Calculated properties

- Cs₂RbNa₃As₂ (R3̄m): LDA (remark: doubtful: the cell and its end members may not have kept one structure) energy of mixing ΔE_mix (reference states: Cs₃Na₃As₂ and Rb₃Na₃As₂, both in space group R3̄m) 16.50 meV per atom